Simulation summary

Within DFT (PBEsol), KIF2 (P6_3/mmc, No. 194) (-3% equibiaxial strain in (10-10)) (remark: without LO-TO splitting) is found to have a highest phonon wavenumber at q = 0 (without LO–TO splitting) of 477 cm-1.

Cd5SSeTe3 (R3m, No. 160) (-1.6% [0001] uniaxial strain) was studied in DFT (PBEsol) (remark: without LO-TO splitting), where its highest phonon wavenumber at q = 0 (without LO–TO splitting) equals 272 cm-1.

SnSi4C (Imm2, No. 44) (under an applied pressure of 4 GPa) was studied in DFT (PBEsol) (remark: without LO-TO splitting), where its highest phonon wavenumber at q = 0 (without LO–TO splitting) equals 570 cm-1.

Within DFT (r2SCAN), Be2Mg2Se3Te (R3m, No. 160) (-1% [1-100] uniaxial strain) (remark: without LO-TO splitting) is found to have a highest phonon wavenumber at q = 0 (without LO–TO splitting) of 550 cm-1.